First-principles data

Crystal & Space group & Case & Method & Remark & Result \\
\hline
Al$_{5}$Co$_{4}$Ir(101) surface & #123 & film thickness 11.2 Å & BEEF-vdW & - & maximum spin magnetic moment on a single atom 1.554 μ_B \\
Al$_{2}$ZnPtY & #107 & - & PBEsol & - & bulk modulus B 107 GPa \\
TiHfGe & #129 & neutral vacant germanium site (Va$_\text{Ge}$), 24-atom cell, μ$_{i}$ = μ$_{i}$(pure element) & r2SCAN-L & doubtful: it includes the strain energy of another functional's geometry & defect formation energy 4.0 eV \\
TeSe$_{2}$ & #5 & neutral tellurium-on-selenium antisite (Te$_\text{Se}$), Te-rich limit, 24-atom supercell & HSE06+D3(BJ) & doubtful: it includes the strain energy of another functional's geometry & defect formation energy 0.0 eV \\
In$_{2}$Sc$_{2}$S(11-20) surface & #166 & film thickness 7.0 Å & EV93 & doubtful & near-Fermi-level density of states (DOS, window half-width ≈ 0.2 eV) 0.679 states/eV per atom \\
Mg$_{2}$CaAsSb(11-20) surface & #156 & film thickness 13.5 Å & HSE06 & - & ionisation energy 4.7 eV \\
Mo$_{2}$ReTi$_{5}$ & #25 & - & HSEsol & - & near-Fermi-level density of states (DOS, window half-width ≈ 0.4 eV) 0.896 states/eV per atom; energy of mixing ΔE$_{mix}$ (reference states: Ti$_{5}$Mo$_{3}$ and Ti$_{5}$Re$_{3}$, both in space group Pmm2) 1.652 meV atom⁻¹ \\
CuY$_{2}$La & #123 & - & MACE-MPA-0 (machine-learned potential) & - & bulk modulus B 46 GPa \\
Nb$_{5}$Se$_{2}$ & #139 & - & rev-vdW-DF2 & - & near-Fermi-level density of states (DOS, window half-width ≈ 0.4 eV) 0.734 states/eV per atom \\
Hf2ZrSnSeS7 & P1 & - & r2SCAN+rVV10 & - & cell volume per atom 24 Å3/atom \\
TaCrGe & P-62m & - & MACE-MPA-0 (machine-learned potential) & - & second-order elastic constant C$_{44}$ 119.4 GPa; ν$_{VRH}$ 0.318; aggregate compressional wave velocity V$_{P}$ 5.342 km/s; S-wave velocity of the polycrystalline material 2.762 km/s; elastic-constant Debye temperature T$_{D}$ 375.4 K \\
BaAuSn & - & (100) film, about 10 Å thick (on the ordered crystal's own axes) & MS-PBEl & - & calculated band gap E$_{g}$ 0.0 eV \\